r2SCAN+rVV10 run on intermetallic Zr2Pd (I4/mcm, No. 140) finished: magnetic moment = 0.00 μB/atom
r2SCAN+U run on K2V3O8 (potassium vanadium oxide) (P-1, No. 2) (remark: the magnetic order is undecided) finished: magnetic moment = 0.08 μB/atom
DFT-r2SCAN run on Nb2CuSi2 (niobium copper silicide) (Immm, No. 71) finished: magnetic moment = 0.00 μB/atom
r2SCAN+rVV10 run on Y2Zr2O7 (Fd-3m) finished: magnetic moment = 0.00 μB/atom
r2SCAN+rVV10 run on BiInO2 (bismuth indium oxide) (Imma, No. 74) finished: magnetic moment = 0.00 μB/atom
DFT-r2SCAN run on Sm3Ni6Sb5 (samarium nickel antimonide) (Pmmn, No. 59) (remark: 4f moments left out) finished: magnetic moment = 0.00 μB/atom
DFT-r2SCAN run on Mg2Mn3O7 (magnesium manganese oxide) (P-1, No. 2) finished: magnetic moment = 0.00 μB/atom
r2SCAN+rVV10 run on Fe5Ni (Cmmm) finished: magnetic moment = 2.43 μB/atom
DFT-r2SCAN run on Mn3Os2Si3 (P63/mcm) finished: magnetic moment = 0.00 μB/atom
DFT-r2SCAN run on CuGa2AsSe2 (Cm, No. 8) finished: magnetic moment = 0.00 μB/atom
r2SCAN+rVV10 run on LaNiI (lanthanum nickel iodide) (P-3m1, No. 164) finished: magnetic moment = 0.00 μB/atom
r2SCAN+rVV10 run on TlCa2Cl5 (Cmcm) finished: magnetic moment = 0.00 μB/atom